Calculated properties

- unsupported 6-cation-layer ZrO2 (100) slab cleaved from the centrosymmetric orthorhombic Pbcn phase, indexing cell 5.0 Å × 5.6 Å × 5.2 Å, O-to-NH substitution density of 1 per 29 Å² per side: r2SCAN+rVV10 (remark: not checked against measurements; the Pbcn crystal isn't quite a minimum; it may have no barrier to the lower form; only metastable) mean d(M–OH) for surface OH bonded to 1 cation 2.00 Å, average Bader charge on surface OH species coordinated to 1 metal atom -0.68 e